First-principles data

## orthorhombic ordered PdBr2.5Cl0.5 in Amm2, no. 38
HSE06 results
computed gap of one spin: 1.87 eV

## HfTi2GaC in P4/mmm
r²SCAN results
nearest neighbours (Ti–C): 2.08 Å
nearest neighbours (Hf–C): 2.23 Å
nearest neighbours (Hf–Ga): 2.93 Å

## tetragonal Al4Ir5Sc in P4/mmm, no. 123
r²SCAN results
permittivity at 633 nm (ε1): 2.2
permittivity at 633 nm (ε2): 11

## hexagonal ZnNiY in P-62m, no. 189
r²SCAN results
states at the Fermi level per eV per atom of its element (Y 4d): 1.02
states at the Fermi level per eV per atom of its element (Ni 3d): 0.45
states at the Fermi level per eV per atom of its element (Zn 3d): 0.010

## tetragonal RuFe in P4/mmm, no. 123
r²SCAN results
mean Bader charge (Fe): 0.54 e
mean Bader charge (Ru): -0.54 e

## tetragonal Fe6Ge2N in P4/mmm, no. 123
r²SCAN results
field gradient Vzz (Ge): 0.77 ×10²¹ V/m²
field gradient's asymmetry (Ge): 0.00
quadrupole coupling size (Ge): 3.66 MHz
highest NQR line (Ge): 0.610 MHz
field gradient Vzz (N): -0.26 ×10²¹ V/m²
field gradient's asymmetry (N): 0.00

## triclinic C12H19NOZn in P-1, no. 2
r2SCAN+rVV10 results
electron effective mass: 8.50 electron masses

## orthorhombic ReYB4 in Pbam, no. 55
r²SCAN results
mean Bader basin volume (Y): 12.6 Å³
mean Bader basin volume (Re): 14.8 Å³
mean Bader basin volume (B): 8.7 Å³

## tetragonal Al4Pd5Zr in P4/mmm, no. 123
r²SCAN results
interband ε2 (0.5 eV): 65
interband ε2 (0.75 eV): 34
interband ε2 (1 eV): 19
interband ε2 (1.25 eV): 12
interband ε2 (1.5 eV): 7.9
interband ε2 (2 eV): 7.7

## orthorhombic Zn3Pd8P2 in Cmmm, no. 65
r²SCAN results
permittivity at 633 nm (ε1): -6.9
permittivity at 633 nm (ε2): 19

## monoclinic YPb2NaBr8 in P2/m, no. 10
r2SCAN+rVV10 results
field gradient Vzz (Na): 0.174 ×10²¹ V/m²
field gradient's asymmetry (Na): 0.81
quadrupole coupling size (Na): 0.438 MHz
highest NQR line (Na): 0.242 MHz
field gradient Vzz (Pb): 6.78 ×10²¹ V/m²
field gradient's asymmetry (Pb): 0.71

## tetragonal Mo2V3Nb in P4/mmm, no. 123
r²SCAN results
elastic constant (C11): 332 GPa
elastic constant (C12): 161 GPa
elastic constant (C13): 155 GPa
elastic constant (C33): 303 GPa
elastic constant (C44): 18.1 GPa
elastic constant (C66): 14.6 GPa

## YPSe2S2 in P-1
r2SCAN+rVV10 results
elastic constant (C45): 0.0 GPa
elastic constant (C46): -2.7 GPa
elastic constant (C56): 3.1 GPa

## trigonal NpNiAgO6 in P-31c, no. 163
r2SCAN+U results
magnetisation: 0.012 T
spin polarisation at Fermi level: 7 %

## monoclinic Ga2PdMg8 in C2/m, no. 12
r²SCAN results
elastic constant (C44): 38.7 GPa
elastic constant (C55): 18.2 GPa
elastic constant (C66): 24.4 GPa
elastic constant (C15): -10.0 GPa
elastic constant (C25): 0.2 GPa
elastic constant (C35): 8.7 GPa

## monoclinic Cs2C2O4 (cesium oxalate) in P2_1/c, no. 14
r²SCAN results
formation energy: -1.67 eV per atom